Calculated properties

HSE06-D3(BJ)//r2SCAN+rVV10 gives the reaction O-H* + SiH3(NiPr2) → O-SiH3* + HNiPr2 (first ligand exchange) on Si(100)-2×1 saturated with coadsorbed OH and H (one pair per dimer, all OH on one side of the row) (1.18 nm² surface cell) (remark: its k-points omit Γ, so the gap may be too wide) a vacuum-referenced LUMO level of the slab after the step and desorption of any gaseous product of -3.30 eV.